{"formula": "Ta(110) with 4.9 Cl per nm² on its terrace", "case": "etch step *TaCl3 + *Cl → TaCl4(g) (the Ta is an adatom, and takes Cl from the terrace), 1.23 nm² cell", "xc": "r2SCAN+rVV10", "remark": "not checked against measurements; a higher saddle may lie on the way; the open-shell product is less sure", "max_(i<j) (E_j − E_i) along the reaction path, including desorption [eV]": 4.87}
{"formula": "Al(111) with 3.6 Br per nm² on its terrace", "case": "etch step *AlBr + *Br → AlBr2(g) (the Al is an adatom, and takes Br from the terrace), 1.10 nm² cell", "xc": "RPBE//r2SCAN+rVV10", "remark": "not checked against measurements; another form of the site takes a further ligand with no barrier; the open-shell product is less sure; the saddle may be that of another motion", "max_(i<j) (E_j − E_i) along the reaction path, including desorption [eV]": 1.44}
{"formula": "β-Si₃N₄(0001), surface coverage 6.0 NH₂ nm⁻² and 6.0 NH nm⁻²", "case": "reaction N-H* + SiH3(NSi2H6) → N-SiH2(NSi2H6)* + H2 (first ligand exchange), 1.50 nm² slab cell", "xc": "HSE06-D3(BJ)//r2SCAN+rVV10", "remark": "r2SCAN+rVV10 missed its lab check on barriers; includes a rearrangement after desorption", "ΔE‡_overall, largest rise from any state to a subsequent one, desorption step included [eV]": 1.12}
{"formula": "Mo(110) with 0.9 Cl per nm² on its terrace", "case": "etch step *MoCl2 + *Cl → MoCl3(g) (the Mo is an adatom, and takes Cl from the terrace), 1.12 nm² cell", "xc": "r2SCAN+rVV10", "remark": "not checked against measurements; other bonds change too; the open-shell product is less sure", "max_(i<j) (E_j − E_i) along the reaction path, including desorption [eV]": 6.01}
{"formula": "H-covered GaP(001)-2×2", "case": "reaction CH3(g) + H* → CH4(g) (abstraction by a radical) at a surface P atom, one hydrogen bonded to each dimer, in-plane cell area 1.18 nm²", "xc": "RPBE//r2SCAN+rVV10", "remark": "r2SCAN+rVV10 missed its lab check on barriers; no saddle was found", "ΔE‡_overall, largest rise from any state to a subsequent one, desorption step included [eV]": 0.01}
{"formula": "alpha-cristobalite SiO₂ (101) surface, single silanol coverage 4.9 /nm²", "case": "reaction O-SiMe2(NMe2)* + OH → O-SiMe(NMe2)(CH2)* + H2O (hydrogen abstraction by a radical; following O-H* + SiMe2(NMe2)2 → O-SiMe2(NMe2)* + HNMe2; the grafted Si is bonded to one O of the surface), 1.63 nm² slab cell", "xc": "HSE06-D3(BJ)//r2SCAN+rVV10", "remark": "not checked against measurements; no saddle was found", "ΔE‡_overall, largest rise from any state to a subsequent one, desorption step included [eV]": 0.14}
{"formula": "W(110) with 0.9 F per nm² on its terrace", "case": "etch step *WO + *F → WOF(g) (the W is an adatom, and takes F from the terrace), 1.13 nm² cell", "xc": "r2SCAN+rVV10", "remark": "not checked against measurements; the open-shell product is less sure", "max_(i<j) (E_j − E_i) along the reaction path, including desorption [eV]": 6.48}
{"formula": "Cl-covered Si(001)-2×1", "case": "reaction P(SiH3)3(g) + Cl* → P(SiH3)2* + SiH3Cl(g) (exchange with a surface group; the two bonds swap partners) at a surface Ge atom next to Ge, 2.36 nm² cell", "xc": "RPBE//r2SCAN+rVV10", "remark": "not checked against measurements; includes a rearrangement after desorption", "ΔE‡_overall, largest rise from any state to a subsequent one, desorption step included [eV]": 2.53}
{"formula": "migration of the H atom deeper into RuAl at its Al-terminated (100) surface", "case": "H areal density 1.4 nm⁻², from the energetically preferred site in the top 2.15 Å to that 2.15–4.3 Å below the surface", "xc": "r2SCAN+rVV10 on rescaled rev-vdW-DF2 geometries", "remark": "not checked against measurements; has an imaginary mode, so a lower structure may lie near", "effective barrier for the overall process, ZPE not included [eV]": 0.15}
{"formula": "Ru(0001) with 4.0×10¹⁴ cm⁻² Cl adsorbed on the terrace", "case": "etch step *RuCl2 + *Cl → RuCl3(g) (the Ru is an adatom, and takes Cl from the terrace), lateral cell area of 1.01 nm²", "xc": "rev-vdW-DF2//r2SCAN+rVV10", "remark": "not checked against measurements; other bonds change too; the open-shell product is less sure", "max_(i<j) (E_j − E_i) along the reaction path, including desorption [eV]": 5.89}
{"formula": "Ge(100)-(2×1):OH,H with one OH and one H per dimer and the OH groups aligned along one side of the row", "case": "reaction O-H* + SiH3(NiPr2) → O-SiH3* + HNiPr2 (first ligand exchange), 1.28 nm² slab cell", "xc": "RPBE//r2SCAN+rVV10", "remark": "r2SCAN+rVV10 missed its lab check on barriers; a higher saddle may lie on the way; includes a rearrangement after desorption", "ΔE‡_overall, largest rise from any state to a subsequent one, desorption step included [eV]": 0.99}
{"formula": "hydrogen-terminated silicon (111) with one Si-H bond per top-layer atom", "case": "etch step (*Si)SiH3 + H(g) → *Si• + SiH4(g) (H• breaking the last Si-Si back bond), periodic slab with a lateral area of 1.15 nm²", "xc": "HSE06-D3(BJ)//r2SCAN+rVV10", "remark": "this method missed its lab check on barriers; no saddle was found; semilocal DFT tends to lower or remove radicals' barriers", "ΔE_overall (maximum of later-state minus earlier-state energy, incl. desorption) [eV]": 0.29}